DFT results

Compound & Space group & Method & Volume [Å³/atom] \\
\hline
PuI3 & Cmcm & rVV10 & 37.7 \\
AuCu$_{2}$GaTe$_{4}$ & Amm2 & PBEsol & 26.6 \\
BaSrMgIn & F$\bar{4}$3m & PBEsol & 35.2 \\
CaPtP & P$\bar{6}$m2 & r2SCAN & 19.9 \\
BaSr2AlO & P4/mmm & r2SCAN+rVV10 & 28.8 \\
CaZn2GaSi & I-4m2 & PET-OMat-S (machine-learned potential) & 19.0 \\
MgCrO$_{3}$ & R$\bar{3}$ & PBEsol & 9.7 \\
MgLa2VO6 & R-3 & PBEsol & 11.7 \\